Simulation summary

Calculations on IrMnNiV (Pmmm) with r2SCAN-L (remark: doubtful) yield a net magnetic moment μ of 0.53 Bohr magnetons per atom.